| Crystal | Symmetry | Case | Functional | Result |
|---|---|---|---|---|
| orthorhombic GeSe | - | Li on the Ge site (Li_Ge) | HSE06 | nearest-neighbor Li-Se distance (charge state -1) 2.50 angstrom; off-centre displacement of the Li atom at charge -1 0.16 angstrom |
| wurtzite CdSe | P6_3mc | Li on the Cd site (Li_Cd) | DD-RSH-CAM | nearest-neighbor Li-Se distance (charge state +1) 2.40 angstrom; off-centre displacement of the Li atom at charge +1 0.50 angstrom; nearest-neighbor Li-Se distance (charge state -1) 2.52 angstrom; off-centre displacement of the Li atom at charge -1 0.02 angstrom |
| 2H-WSe2 | - | Li on the W site (Li_W) | DD-RSH-CAM | nearest-neighbor Li-Se distance (charge state 0) 2.55 angstrom; off-centre displacement of the Li atom at charge 0 0.15 angstrom; nearest-neighbor Li-Se distance (charge state -2) 2.56 angstrom; off-centre displacement of the Li atom at charge -2 0.07 angstrom |